Computed values

With PBEsol on HSE06 geometries, we obtain for the sodium–titanium complex (Na_Mg–Ti_Mg) in MgO (charge 0, spin 1/2, about Cs symmetry, nucleus: Mg with 6 O at 2.08 to 2.13 Å, 2.98 Å from the atom with the most spin, mean of 2 alike) a CQ(²⁵Mg) of -1.55 MHz and an atomic spin population (Voronoi partitioning) of 0.004 electrons.